DFT results

crystal & symmetry & case & method & V/N [Å^3/atom] \\
\hline
CsNaGeF$_{6}$ & P312, no. 149 & - & r2SCAN meta-GGA & 19 \\
B$_{2}$Al$_{2}$NP$_{3}$ & P3m1, no. 156 & - & PET-OMat-S (machine-learned potential) & 14 \\
Hf$_{4}$C$_{2}$AsSe & P-6m2, no. 187 & -2.25% (0001) biaxial strain & r2SCAN meta-GGA & 15 \\
AlH$_{2}$Br & C2/m, no. 12 & - & HSE06+D3 & 22 \\
Pt2Pb5 & R-3m & - & HSE06 hybrid DFT & 27 \\
LaAg$_{4}$In & Cmmm, no. 65 & - & GGA-PBEsol & 21 \\
Ni$_{8}$AuInSn$_{2}$ & P3m1, no. 156 & at p = 8 GPa & HSE06 hybrid DFT & 13 \\
MgHg2ZnTe4 & R3m & R3m order with 30% unlike pairs & HSE06 hybrid DFT & 33 \\
Pb$_{3}$Sb$_{2}$O$_{8}$ & C2/m, no. 12 & - & rev-vdW-DF2 & 16 \\
Cs$_{2}$KHTe$_{2}$O$_{8}$ & C2/m, no. 12 & - & GGA-PBEsol & 20 \\
Sr$_{3}$RuO$_{6}$ & C2/m, no. 12 & - & GGA-PBEsol & 14 \\
Pb$_{2}$Mg$_{2}$SSe$_{3}$ & P4mm, no. 99 & +1.5% (110) biaxial strain & DFT-LDA & 24 \\